Simulation summary

monoclinic (P21/c) HfO2 with N on 6.25% of the anion sites and compensating vacancies on 3.12% of the O sites, stress-free, Hf32O58N4 cell; LDA (remark: not checked against measurements); energy relative to the polar Pca21 phase: -57.4 meV per formula unit
non-polar orthorhombic (Pbcn) HfO2 with Ce on 12.5% of the cation sites, with the dopants filling adjacent cation planes in turn, normal to the polar phase's a axis, unstrained Hf$_{28}$Ce$_4$O$_{64}$ supercell; HSE06 on r2SCAN+rVV10 geometries (remark: not checked against measurements); energy relative to the polar Pca21 phase: 9.3 meV per formula unit
orthorhombic Pbca (antipolar) Hf$_{0.5}$Zr$_{0.5}$O$_2$ doped with Si at a 6.25% cation-site fraction and made O-deficient by uncompensated vacancies on 3.12% of O sites, cell and ions relaxed to zero stress, single Hf$_{15}$Zr$_{15}$Si$_2$O$_{62}$ SQS cell; r²SCAN (remark: not checked against measurements; the polar phase is strongly distorted); energy relative to the polar Pca21 phase: 32.5 meV per formula unit
Hf$_{0.5}$Zr$_{0.5}$O$_2$ + 3.12 at.% In + 3.12 at.% Ta (cation basis), orthorhombic Pbca, antipolar, cell and ions relaxed to zero stress, single Hf$_{15}$Zr$_{15}$InTaO$_{64}$ SQS cell; LDA (remark: not checked against measurements); energy relative to the polar Pca21 phase: -16.4 meV per formula unit